Simulation summary

| Crystal | Symmetry | Functional | Result |
|---|---|---|---|
| HgCd7S16 | R-3 | r2SCAN+rVV10 | net magnetic moment 0.00 μB/atom |
| monoclinic Y2Cu3O6 | C2/m | r2SCAN+U | bulk modulus 140 GPa |